| Compound | Symmetry | Theory | Remark | Magnetization M [μB/atom] |
|---|---|---|---|---|
| NaBiS2 (sodium bismuth sulfide) | No. 12 | r2SCAN+rVV10 | - | 0.00 |
| TaTeCl3 | P2/c | r²SCAN | - | 0.00 |
| LiSc5Al2 intermetallic | No. 123 | r²SCAN | - | 0.00 |
| K2C2O4·H2O | No. 15 | r2SCAN+rVV10 | - | 0.00 |
| Ge3I4Br2 | No. 43 | r2SCAN+rVV10 | - | 0.00 |
| ZnNiO2 (zinc nickel oxide) | No. 166 | HSE | - | 0.00 |
| BaTa2S4 | Pbcm | r2SCAN+rVV10 | - | 0.00 |
| LaSc8Mg23 intermetallic | No. 123 | r²SCAN | - | 0.00 |
| Cs2Ba4Ag20Au3 intermetallic | No. 160 | r2SCAN+rVV10 | - | 0.00 |
| BeAl2SnN4 (beryllium aluminum tin nitride) | No. 26 | HSEsol | - | 0.00 |
| Pt6Ga5Al intermetallic | No. 189 | r²SCAN | - | 0.00 |
| Hf3VC3N | No. 214 | r²SCAN | the magnetic order is undecided | 0.00 |
| double perovskite La2MgSnO6 | - | r2SCAN+rVV10 | - | 0.00 |
| Sc4Hf3Zr2C6N2HF | No. 166 | r²SCAN | - | 0.00 |
| Zr3Al intermetallic | No. 139 | r²SCAN | - | 0.00 |
| RaSn12Te13 (radium tin telluride) | No. 1 | r2SCAN+rVV10 | - | 0.00 |
| YAl2Si2 (yttrium aluminum silicide) | No. 164 | r²SCAN | - | 0.00 |
| beta-TeO3 | - | r2SCANh | - | 0.00 |
| Ta3Sb5O16 | No. 2 | r²SCAN | - | 0.00 |
| InTiMo2O6 (indium titanium molybdenum oxide) | No. 38 | r2SCAN0 | - | 0.10 |
| Rb2CaHgF6 | P-3m1 | r²SCAN | - | 0.00 |
| UB6O12 | R-3 | r²SCAN | - | 0.00 |
| Ta3W2Sn intermetallic | No. 129 | r2SCAN+rVV10 | - | 0.00 |
| Th2CdZnAs2N2 | P4/nmm | r2SCAN+rVV10 | - | 0.00 |
| LiHf2ZrS6 (lithium hafnium zirconium sulfide) | No. 162 | r²SCAN | - | 0.00 |
| TlDySe2 (thallium dysprosium selenide) | No. 166 | HSE06+D3 | 4f moments left out | 0.00 |
| YbSn intermetallic | No. 123 | GGA-PBEsol | - | 0.00 |
| La2Sn2O7 pyrochlore | - | r²SCAN | - | 0.00 |
| MoTe2 (molybdenum telluride) | No. 190 | vdW-DF-cx | - | 0.00 |
| CsK2TlNbO3F3 | I4mm | r2SCAN+rVV10 | - | 0.00 |
| RbLaO(CO3) | No. 187 | r²SCAN | - | 0.00 |
| Rh2ZnAl intermetallic | No. 225 | r²SCAN | - | 0.00 |